Free holes in GaV$_3$O$_9$ (C2/c) was studied in HSE06+SOC (remark: The holes are so heavy that they may hop rather than move in bands, which the calculation assumes), where its absolute Seebeck coefficient S(T = 600 K) at doping level N = 1e+18 cm⁻³ equals 794 μV/K, its absolute Seebeck coefficient S(T = 600 K) at doping level N = 1e+19 cm⁻³ equals 596 μV/K, its absolute Seebeck coefficient S(T = 600 K) at doping level N = 1e+20 cm⁻³ equals 397 μV/K and its absolute Seebeck coefficient S(T = 600 K) at doping level N = 1e+21 cm⁻³ equals 197 μV/K.